Simulation summary

crystal; space group; case; functional; workfunction [eV]
MoSi2-type Au2Al(0 0 1); -; -; r²SCAN; 4.86
orthorhombic V5Si4(1 1 0); No. 62; -; r²SCAN; 4.41
Y4Ga2O; P21/m; (10-1) surface; r²SCAN; 3.54
Zr3Ge; P42/n; (310) surface; r²SCAN; 3.42
TmCoGe2; Cmcm; (110) surface, no spin; r²SCAN; 3.64
YPdGa2; Cmcm; (010) surface; r2SCAN+rVV10; 3.45
Nb5Si2As; I4/mcm; (001) surface; r2SCAN+rVV10; 4.16
orthorhombic Pr2Pt3(1 3 1); No. 64; -; r²SCAN; 3.31
Sc5Te6; C2/m; (131) surface; r²SCAN; 3.60
rhombohedral Mo6Ni7(20-25); No. 166; -; r²SCAN; 4.59
triclinic YWN2(0 2 -1); No. 2; -; r²SCAN; 2.22
rhombohedral Mg2Ni3Si(11-23); No. 166; non-spin-polarized; r²SCAN; 4.24